{"compound": "Ru at the Σ7 (321)[-111] symmetric tilt grain boundary in fcc Cu", "system": "1.05 solute atoms per nm²", "method": "RPBE", "remark": "the same calculation in r2SCAN missed its lab check", "min. E_seg, E(most stable segregation site) − E(most stable site in bulk Cu) [eV]": -0.03}